crystal  symmetry  system  theory  electronic DOS in a window of about ±0.4 eV centered on the Fermi energy [states/eV per atom]
Al1 Ge4 La2 Ni3  P-4m2, #115  -  HSE06  0.304
Ta2AlC MAX phase  -  calcium on the tantalum site, 1 in 16  PBEsol  0.304